Calculations on Rb2AlInBi2H2 (Pm) with MACE-MPA-0 (machine-learned potential) yield a ΔE_mix vs. P3m1 RbInBiH and P3m1 RbAlBiH of 4.205 meV atom⁻¹.